DFT results

Crystal; Space group; System; Theory; Remark; E_form [eV]
ordered GaSe₀.₆₂₅S₀.₃₇₅; P3m1; Cuᵢ⁰ defect, 48-atom supercell, referenced to the pure elements; rVV10; -; 1.78
Nb4AsP3; Cm; neutral Nb vacancy (site 2 of 4), 24-atom cell, from the pure elements; MACE-MPA-0 (machine-learned potential); -; 2.87
ferroelectric TaLiO₃; -; V_Li⁰ defect, 40-atom supercell, referenced to the pure elements; SevenNet-l3i5 (machine-learned potential); -; 4.60
Mg2AlNbO6; R3; neutral O vacancy (site 2 of 2), 40-atom cell, from the pure elements; LDA; -; 7.19
ordered In₀.₈₇₅Al₀.₁₂₅As₀.₇₅Sb₀.₂₅; Pm; V_In⁰ defect (site 1 of 7), 32-atom supercell, referenced to the pure elements; LDA; doubtful: it includes the strain energy of another functional's geometry; 3.39
Ge5Si; Cm; neutral Ge interstitial, under +1% of biaxial strain in the (001) plane, 30-atom cell, Si-rich; PBEsol; -; 3.17
B₃As₂Sb; P3m1; Sb_As⁰ defect (site 1 of 2), 24-atom supercell, referenced to the pure elements; PBEsol; -; 0.84
zinc-blende TiC; F-43m; neutral C vacancy, 32-atom cell, Ti-rich; MACE-MPA-0 (machine-learned potential); -; 0.15